Calculated properties

Within M06-SX, YPb₂BiO₆ [C2/m] is found to have a calculated lowest direct bandgap of 3.350 eV.